{"compound": "Ta3Mn2Fe", "space_group": "P4/mmm, no. 123", "method": "HSE06 hybrid DFT", "remark": "doubtful: the cell isn't fully relaxed", "E_form [eV atom⁻¹]": 0.3}